Computed values

LiZn2BO4 in #82 was studied in r2SCAN, where its calculated VBM–CBM gap equals 3.26 eV.